First-principles data

rev-vdW-DF2 gives the band of the O-H stretch of OH bonded to Hf and Si (one mode per cell) at the reacting site after the step Hf-O-H* + SiH(NMe2)3 → Hf-O-SiH(NMe2)2* + HNMe2 (earlier: HfCl4 binds at O-H and loses Cl as HCl, then H2O replaces the grafted group's Cl with OH, releasing HCl (three times)) on α-cristobalite SiO2(101) with 4.9 single silanols per nm² (1.6 nm² cell) (remark: the product may have lower forms) a mean length of the bonds involved in the stretch of 0.980 angstrom.